First-principles data

We ran OFR2 on Hf2NZr (Cmmm, No. 65) (remark: doubtful: it includes the strain energy of another functional's geometry) and found that its formation energy is -1.08 eV per atom. We ran PBEsol on ordered Mg0.5Cd0.5Se (P4/mmm, No. 123) and found that its formation energy is -0.85 eV per atom.